With MACE-MPA-0 (machine-learned potential), we obtain for HfO3Sr [Cmcm, orthorhombic] a mean atomic volume of 13.7 Å³/atom.

With HSE06 hybrid DFT, we obtain for Au2MgTa [Pmmm, orthorhombic] (in the MgTaIr2 lattice) an average DOS within approximately ±0.2 eV of the Fermi level of 0.454 states/eV per atom and an average vF of 6.005 10⁵ m/s.

Calculations on Cl5IP3Rh3 [P31m, trigonal] with MACE-MPA-0+D3(BJ) (machine-learned potential) yield a mean atomic volume of 21.7 Å³/atom.

Calculations on CuNiRu2 [R-3m, rhombohedral] with AM05 yield an average DOS within approximately ±0.2 eV of the Fermi level of 1.273 states/eV per atom and an average vF of 3.171 10⁵ m/s.

With PET-OMat-S (machine-learned potential), we obtain for CuIr2 [P-3m1] a bulk modulus B of 261 GPa.

Calculations on NaLi2WO3F3 [R3] with DFT (PBEsol) yield a speed of sound (shear waves, polycrystal) of 2.537 km/s and a θD from elastic constants of 374.2 K.

With MACE-MPA-0 (machine-learned potential), we obtain for SnSi2 [Imma] a mean atomic volume of 24.7 Å³/atom.

With r2SCAN meta-GGA, we obtain for Ga2Zr [P6/mmm, hexagonal] (+3% [0001]/[11-20] shear strain) (remark: without LO-TO splitting) a highest Γ-point phonon frequency of 299 cm⁻¹.

Calculations on Nb2P3Ta [I4_1md, tetragonal] with mBEEF yield a mean atomic volume of 15.5 Å³/atom.

With HSE06 hybrid DFT, we obtain for CNNbZr2 [C2, monoclinic] a theoretical electronic band gap of 0.00 eV.

Calculations on AlGa2Te3 [C2/m, monoclinic] (+1.2% [010] uniaxial strain) with PET-OMat-S+D3(BJ) (machine-learned potential) yield a lowest ω_opt(Γ) (< 0 if imaginary) of 38.14 cm⁻¹.

With DFT (PBEsol), we obtain for AgCl4H2Rb [I222, orthorhombic] an isotropic shear modulus μ (Hill approximation) of 5.81 GPa, an E_VRH of 15.23 GPa, a Poisson's ratio (Voigt–Reuss–Hill average) of 0.310, an isotropic aggregate VP of 2.656 km/s and a speed of sound (shear waves, polycrystal) of 1.393 km/s.